Simulation summary

## Ti2CaO5 in Pmmn
r²SCAN results
mass per unit volume: 3.49 g/cm³
energy above the lowest-energy combination of other phases: 17 meV per atom
cohesive energy of the solid: 6.59 eV/atom

## FeRbCl4 in I-42m
r2SCAN+U results
E_form: -1.51 eV/atom

## NiCoZrSc in F-43m
GGA-PBE results
total magnetic moment per atom: 0.07 μB/atom

## SrCo(BO3)2 in R-3, element: Li
the filling of voids (a learned potential's choice of filling) results
lithium uptake in atoms per formula unit: 1